{"compound": "P63mc GaN containing 1.2×10²¹ cm⁻³ of Be_Ga substitutional defects (2.78% of Ga sites)", "system": "periodic dopants in charge state q = 0, undoped lattice parameters from r2SCAN, w/o SOC", "method": "TASK on r²SCAN geometries", "remark": "not checked against measurements", "shift of the valence band edge on doping (aligned at the host's cores) [eV]": 0.075, "spectral weight kept by the valence band edge [%]": 96, "share of the valence band edge on Be [%]": 0.4, "shift of the conduction band edge on doping (aligned at the host's cores) [eV]": 0.085, "spectral weight kept by the conduction band edge [%]": 99, "share of the conduction band edge on Be [%]": 0.4}
{"compound": "monoclinic β-Ga2O3 (C2/m) with 1.67% of the O atoms replaced by F (9.5×10²⁰ cm⁻³)", "system": "periodic neutral impurity centers of Cs symmetry, first shell of 3 Ga with 1 in tetrahedral coordination, pristine r2SCAN lattice vectors, non-SOC calculation", "method": "r²SCAN", "remark": "not checked against measurements; another form is close in energy, and other methods may prefer it", "shift of the valence band edge on doping (aligned at the host's cores) [eV]": -0.027, "spectral weight kept by the valence band edge [%]": 95, "share of the valence band edge on F [%]": 0.1, "shift of the conduction band edge on doping (aligned at the host's cores) [eV]": -0.085, "spectral weight kept by the conduction band edge [%]": 99, "share of the conduction band edge on F [%]": 0.5}
{"compound": "β-Ga2O3 (C2/m) with Hf on 2.5% of the Ga sites (9.5×10²⁰ cm⁻³)", "system": "periodic array of neutral dopants, site beside 6 O, at the undoped r2SCAN lattice, no spin-orbit coupling", "method": "r²SCAN", "remark": "not checked against measurements", "shift of the valence band edge on doping (aligned at the host's cores) [eV]": -0.039, "spectral weight kept by the valence band edge [%]": 96, "share of the valence band edge on Hf [%]": 0.0, "shift of the conduction band edge on doping (aligned at the host's cores) [eV]": 0.028, "spectral weight kept by the conduction band edge [%]": 98, "share of the conduction band edge on Hf [%]": 0.7}
{"compound": "P42/mnm SnO2 containing 5.7×10²⁰ Ti atoms/cm³ in place of 2.08% of the Sn atoms", "system": "periodic dopants in charge state q = 0, undoped lattice parameters from r2SCAN, w/o SOC", "method": "TASK on r²SCAN geometries", "remark": "not checked against measurements", "shift of the valence band edge on doping (aligned at the host's cores) [eV]": 0.018, "spectral weight kept by the valence band edge [%]": 99, "share of the valence band edge on Ti [%]": 0.0, "shift of the conduction band edge on doping (aligned at the host's cores) [eV]": 0.070, "spectral weight kept by the conduction band edge [%]": 98, "share of the conduction band edge on Ti [%]": 0.3}
{"compound": "4H-SiC (space group P6₃mc) in which P replaces 2.78% of the C atoms (1.3×10²¹ cm⁻³)", "system": "periodic supercell, dopant charge state q = 0, h site next to 4 Si, undoped r2SCAN cell parameters, site point group 3m, SOC not included", "method": "TASK on r²SCAN geometries", "remark": "not checked against measurements; another form is close in energy, and other methods may prefer it", "shift of the valence band edge on doping (aligned at the host's cores) [eV]": 0.009, "spectral weight kept by the valence band edge [%]": 97, "share of the valence band edge on P [%]": 5.2, "shift of the conduction band edge on doping (aligned at the host's cores) [eV]": -0.166, "spectral weight kept by the conduction band edge [%]": 98, "share of the conduction band edge on P [%]": 3.1}
{"compound": "P42/mnm SnO2 containing 5.7×10²⁰ Mo atoms/cm³ in place of 2.08% of the Sn atoms", "system": "periodic dopants in charge state q = 0, undoped lattice parameters from r2SCAN, w/o SOC", "method": "LAK on r²SCAN geometries", "remark": "not checked against measurements", "shift of the valence band edge on doping (aligned at the host's cores) [eV]": 0.001, "spectral weight kept by the valence band edge [%]": 100, "share of the valence band edge on Mo [%]": 0.0, "spin splitting of the valence band edge (minority minus majority) [eV]": 0.003, "shift of the conduction band edge on doping (aligned at the host's cores) [eV]": 0.069, "spectral weight kept by the conduction band edge [%]": 98}
{"compound": "crystalline InP (F-43m) containing 6.25 Te_P impurities per hundred P sites (1.2×10²¹ cm⁻³)", "system": "without spin-orbit coupling, r2SCAN+rVV10 cell size and shape kept as before doping, periodically spaced neutral dopants", "method": "TASK on r²SCAN geometries", "remark": "not checked against measurements", "shift of the valence band edge on doping (aligned at the host's cores) [eV]": -0.074, "spectral weight kept by the valence band edge [%]": 99, "share of the valence band edge on Te [%]": 5.8, "shift of the conduction band edge on doping (aligned at the host's cores) [eV]": -0.094, "spectral weight kept by the conduction band edge [%]": 90, "share of the conduction band edge on Te [%]": 1.1}
{"compound": "4H-SiC (space group P6₃mc) in which Al replaces 2.78% of the Si atoms (1.3×10²¹ cm⁻³)", "system": "periodic supercell, dopant charge state q = 0, h site next to 4 C, undoped r2SCAN cell parameters, site point group 3m, SOC not included", "method": "TASK on r²SCAN geometries", "remark": "not checked against measurements; another form is close in energy, and other methods may prefer it", "shift of the valence band edge on doping (aligned at the host's cores) [eV]": 0.105, "spectral weight kept by the valence band edge [%]": 90, "share of the valence band edge on Al [%]": 2.2, "shift of the conduction band edge on doping (aligned at the host's cores) [eV]": 0.070, "spectral weight kept by the conduction band edge [%]": 99, "share of the conduction band edge on Al [%]": 0.8}
{"compound": "tellurium-doped InAs (F-43m) with a dopant concentration of 2.8×10²⁰ atoms/cm³ (1.56% of the arsenic replaced)", "system": "without spin-orbit coupling, r2SCAN+rVV10 cell size and shape kept as before doping, periodically spaced neutral dopants", "method": "r²SCAN", "remark": "not checked against measurements", "shift of the valence band edge on doping (aligned at the host's cores) [eV]": -0.025, "spectral weight kept by the valence band edge [%]": 99, "share of the valence band edge on Te [%]": 1.0, "shift of the conduction band edge on doping (aligned at the host's cores) [eV]": -0.011, "spectral weight kept by the conduction band edge [%]": 100, "share of the conduction band edge on Te [%]": 0.4}
{"compound": "InAs (F-43m) with C on 3.7% of the As sites (6.6×10²⁰ cm⁻³)", "system": "periodic array of neutral dopants, at the undoped r2SCAN+rVV10 lattice, no spin-orbit coupling", "method": "TASK on r²SCAN geometries", "remark": "not checked against measurements", "shift of the valence band edge on doping (aligned at the host's cores) [eV]": 0.032, "spectral weight kept by the valence band edge [%]": 98, "share of the valence band edge on C [%]": 2.3, "shift of the conduction band edge on doping (aligned at the host's cores) [eV]": -0.116, "spectral weight kept by the conduction band edge [%]": 93, "share of the conduction band edge on C [%]": 4.0}
{"compound": "Ga-site-doped InGaZnO4 (R3m, Sb/(Sb + Ga) = 6.25 at.%, N_Sb = 7.7×10²⁰ cm⁻³)", "system": "crystal with separate Ga and Zn layers, neutral dopants in a periodic supercell, undoped r2SCAN lattice parameters, without SOC", "method": "TASK on r²SCAN geometries", "remark": "not checked against measurements", "shift of the valence band edge on doping (aligned at the host's cores) [eV]": 0.005, "spectral weight kept by the valence band edge [%]": 98, "share of the valence band edge on Sb [%]": 0.1}
{"compound": "3C-SiC (F-43m) with Bi on 0.926% of the Si sites (4.5×10²⁰ cm⁻³)", "system": "periodic array of neutral dopants, at the undoped r2SCAN lattice, no spin-orbit coupling", "method": "LAK on r²SCAN geometries", "remark": "not checked against measurements", "shift of the valence band edge on doping (aligned at the host's cores) [eV]": -0.018, "spectral weight kept by the valence band edge [%]": 99, "share of the valence band edge on Bi [%]": 0.3, "shift of the conduction band edge on doping (aligned at the host's cores) [eV]": -0.029, "spectral weight kept by the conduction band edge [%]": 99, "share of the conduction band edge on Bi [%]": 1.9}
{"compound": "P-4m2 phase of Si3Ge with indium substituted for 0.694% of its silicon atoms (2.5×10²⁰ dopants per cm³)", "system": "ordered alloy, periodic array of neutral dopants, site beside 2 Si and 2 Ge, at the undoped r2SCAN lattice, site symmetry mm2, no spin-orbit coupling", "method": "r²SCAN", "remark": "not checked against measurements; another form is close in energy, and other methods may prefer it", "shift of the valence band edge on doping (aligned at the host's cores) [eV]": 0.096, "spectral weight kept by the valence band edge [%]": 80, "share of the valence band edge on In [%]": 4.7, "shift of the conduction band edge on doping (aligned at the host's cores) [eV]": 0.016, "spectral weight kept by the conduction band edge [%]": 99, "share of the conduction band edge on In [%]": 0.4}
{"compound": "2H-WS2:V (P63/mmc, [V] = 7.7×10²⁰ cm⁻³, 4.17% of W sites)", "system": "bulk layered structure, periodically repeated neutral impurities, r2SCAN+rVV10 lattice of the pure host, spin-orbit coupling not included", "method": "TASK on r²SCAN+rVV10 geometries", "remark": "not checked against measurements", "shift of the valence band edge on doping (aligned at the host's cores) [eV]": 0.105, "spectral weight kept by the valence band edge [%]": 96, "share of the valence band edge on V [%]": 7.9, "shift of the conduction band edge on doping (aligned at the host's cores) [eV]": 0.033, "spectral weight kept by the conduction band edge [%]": 97, "share of the conduction band edge on V [%]": 6.2}
{"compound": "rhombohedral InGaZnO4 (R3m) with Mg substituting for 25% of the Zn (3.1×10²¹ dopants per cm³)", "system": "crystal with separate Ga and Zn layers, neutral dopants in a periodic supercell, undoped r2SCAN lattice parameters, without SOC", "method": "r²SCAN", "remark": "not checked against measurements", "shift of the valence band edge on doping (aligned at the host's cores) [eV]": -0.176, "spectral weight kept by the valence band edge [%]": 83, "share of the valence band edge on Mg [%]": 0.4, "shift of the conduction band edge on doping (aligned at the host's cores) [eV]": 0.085, "spectral weight kept by the conduction band edge [%]": 99, "share of the conduction band edge on Mg [%]": 0.9}
{"compound": "3C-SiC (F-43m) at a substitutional Sn doping level of 7.6×10²⁰/cm³ (1.56% of Si sites)", "system": "periodic dopants in charge state q = 0, undoped lattice parameters from r2SCAN, w/o SOC", "method": "r²SCAN", "remark": "not checked against measurements", "shift of the valence band edge on doping (aligned at the host's cores) [eV]": 0.015, "spectral weight kept by the valence band edge [%]": 95, "share of the valence band edge on Sn [%]": 1.9, "shift of the conduction band edge on doping (aligned at the host's cores) [eV]": 0.009, "spectral weight kept by the conduction band edge [%]": 99, "share of the conduction band edge on Sn [%]": 2.0}
{"compound": "rhombohedral InGaZnO4 (R3m) with W substituting for 11.1% of the Ga (1.4×10²¹ dopants per cm³)", "system": "layered Ga/Zn ordering, periodically repeated neutral impurities of Cs symmetry, r2SCAN lattice of the pure host crystal, spin-orbit coupling not included", "method": "TASK on r²SCAN geometries", "remark": "not checked against measurements; another form is close in energy, and other methods may prefer it", "shift of the valence band edge on doping (aligned at the host's cores) [eV]": -0.066, "spectral weight kept by the valence band edge [%]": 95, "share of the valence band edge on W [%]": 0.5, "spin splitting of the valence band edge (minority minus majority) [eV]": 0.020, "shift of the conduction band edge on doping (aligned at the host's cores) [eV]": -0.023, "spectral weight kept by the conduction band edge [%]": 98}
{"compound": "Si3Ge (space group P-4m2) with 12.5% of the Ge atoms replaced by Al (1.5×10²¹ cm⁻³)", "system": "non-SOC calculation, ordered alloy host at its undoped r2SCAN lattice constants, periodic neutral impurity array", "method": "LAK on r²SCAN geometries", "remark": "not checked against measurements", "shift of the valence band edge on doping (aligned at the host's cores) [eV]": 0.186, "spectral weight kept by the valence band edge [%]": 94, "share of the valence band edge on Al [%]": 4.7, "shift of the conduction band edge on doping (aligned at the host's cores) [eV]": 0.131, "spectral weight kept by the conduction band edge [%]": 90, "share of the conduction band edge on Al [%]": 2.2}
{"compound": "rhombohedral InGaZnO4 (R3m) with Nb substituting for 11.1% of the Ga (1.4×10²¹ dopants per cm³)", "system": "layered Ga/Zn ordering, periodically repeated neutral impurities of Cs symmetry, r2SCAN lattice of the pure host crystal, spin-orbit coupling not included", "method": "TASK on r²SCAN geometries", "remark": "not checked against measurements; another form is close in energy, and other methods may prefer it", "shift of the valence band edge on doping (aligned at the host's cores) [eV]": -0.065, "spectral weight kept by the valence band edge [%]": 96, "share of the valence band edge on Nb [%]": 0.3, "spin splitting of the valence band edge (minority minus majority) [eV]": 0.008, "shift of the conduction band edge on doping (aligned at the host's cores) [eV]": 0.012, "spectral weight kept by the conduction band edge [%]": 96}
{"compound": "indium-doped SiGe (F-43m) with a dopant concentration of 2.2×10²⁰ atoms/cm³ (0.926% of the germanium replaced)", "system": "non-SOC calculation, ordered alloy host at its undoped r2SCAN lattice constants, periodic neutral impurity array", "method": "LAK on r²SCAN geometries", "remark": "not checked against measurements", "shift of the valence band edge on doping (aligned at the host's cores) [eV]": 0.070, "spectral weight kept by the valence band edge [%]": 91, "share of the valence band edge on In [%]": 3.1, "shift of the conduction band edge on doping (aligned at the host's cores) [eV]": 0.017, "spectral weight kept by the conduction band edge [%]": 99, "share of the conduction band edge on In [%]": 0.3}
{"compound": "β-Ga2O3 (C2/m) with substitutional Lu_Ga at a concentration of 3.2×10²¹ cm⁻³ (8.33% of Ga sites)", "system": "neutral dopant in a periodic supercell, site coordinated by 6 O, undoped r2SCAN lattice parameters, without SOC", "method": "HSE06 on r²SCAN geometries", "remark": "not checked against measurements", "shift of the valence band edge on doping (aligned at the host's cores) [eV]": -0.050, "spectral weight kept by the valence band edge [%]": 94, "share of the valence band edge on Lu [%]": 0.3, "shift of the conduction band edge on doping (aligned at the host's cores) [eV]": 0.244, "spectral weight kept by the conduction band edge [%]": 93, "share of the conduction band edge on Lu [%]": 2.4}
{"compound": "InGaZnO4 (R3m) with Hf on 25% of the In sites (3.1×10²¹ cm⁻³)", "system": "crystal with Ga and Zn in separate layers, periodic array of neutral dopants, at the undoped r2SCAN lattice, no spin-orbit coupling", "method": "LAK on r²SCAN geometries", "remark": "not checked against measurements", "shift of the valence band edge on doping (aligned at the host's cores) [eV]": 0.033, "spectral weight kept by the valence band edge [%]": 98, "share of the valence band edge on Hf [%]": 0.1, "shift of the conduction band edge on doping (aligned at the host's cores) [eV]": 0.118, "spectral weight kept by the conduction band edge [%]": 97, "share of the conduction band edge on Hf [%]": 2.8}
{"compound": "carbon-doped SiGe (F-43m) with a dopant concentration of 7.3×10²⁰ atoms/cm³ (3.12% of the germanium replaced)", "system": "non-SOC calculation, ordered alloy host at its undoped r2SCAN lattice constants, periodic neutral impurity array", "method": "LAK on r²SCAN geometries", "remark": "not checked against measurements", "shift of the valence band edge on doping (aligned at the host's cores) [eV]": -0.010, "spectral weight kept by the valence band edge [%]": 96, "share of the valence band edge on C [%]": 1.1, "shift of the conduction band edge on doping (aligned at the host's cores) [eV]": -0.044, "spectral weight kept by the conduction band edge [%]": 86, "share of the conduction band edge on C [%]": 2.1}
{"compound": "rhombohedral InGaZnO4 (R3m) with Ge substituting for 11.1% of the In (1.4×10²¹ dopants per cm³)", "system": "crystal with separate Ga and Zn layers, neutral dopants in a periodic supercell, undoped r2SCAN lattice parameters, without SOC", "method": "LAK on r²SCAN geometries", "remark": "not checked against measurements", "shift of the valence band edge on doping (aligned at the host's cores) [eV]": 0.015, "spectral weight kept by the valence band edge [%]": 98, "share of the valence band edge on Ge [%]": 0.0, "shift of the conduction band edge on doping (aligned at the host's cores) [eV]": -0.161, "spectral weight kept by the conduction band edge [%]": 97, "share of the conduction band edge on Ge [%]": 3.9}